First-principles data

HSE06 predicts that the B$_\text{Si}$–Pt$_\text{Si}$ complex in diamond cubic Si [Fd$\bar{3}$m, cubic] (charge 0, spin 1/2, about C3v symmetry, nucleus: Si with 4 Si at 2.35 to 2.40 Å, 3.64 Å from the atom with the most spin, mean of 3 alike) (remark: the isotropic part lacks core polarization) has a ²⁹Si a$_{iso}$ of -33.5 MHz and a silicon-29 dipolar hyperfine coupling constant (A∥ − A$_{iso}$)/2 of -5.91 MHz.